Computed values

We ran r²SCAN on V2MoS8 (space group Cmm2) and found that its crystallographic density Dx is 2.513 g/cm^3, its mean nearest-neighbor separation is 2.149 angstrom, its lattice constant a is 4.400 angstrom, its b is 22.39 angstrom, its lattice parameter c is 6.093 angstrom and its average S-site bond length (first coordination sphere) is 2.276 angstrom.
We ran r²SCAN on tetragonal Ti₈Ge (space group I4/mmm, No. 139) and found that its crystallographic density Dx is 5.015 g/cm^3, its mean nearest-neighbor separation is 2.836 angstrom, its lattice constant a is 8.746 angstrom, its lattice parameter c is 3.944 angstrom and its mean bond length between the Ge site and its 12 nearest neighbours is 2.853 angstrom.